{"formula": "C", "sg": "Fd-3m", "case": "Al on C's site next to Mg on C's site, charge +1, spin 1, about C3v symmetry, nucleus: C with 4 C at 1.54 to 1.55 Å, 2.52 Å from the atom with the most spin, mean of 3 alike", "xc": "r²SCAN on HSE06 geometries", "remark": "in a test radical the isotropic part was over 25% off the all-electron value", "carbon-13 contact hyperfine coupling [MHz]": 3.25, "b(¹³C) (where A∥ = a + 2b) [MHz]": -0.62}
{"formula": "3C-SiC", "sg": "F-43m, no. 216", "case": "silicon interstitial, 3C polytype, charge +2, spin 1, about C3v symmetry, nucleus: C with 4 Si at 1.88 to 1.89 Å, 5.67 Å from the atom with the most spin, mean of 9 alike", "xc": "PBEsol on HSE06 geometries", "remark": "the ground state is unsure; the cell is far too small for this state", "carbon-13 contact hyperfine coupling [MHz]": 7.76, "b(¹³C) (where A∥ = a + 2b) [MHz]": 0.02, "Voronoi spin population of the atom [electrons]": 0.005}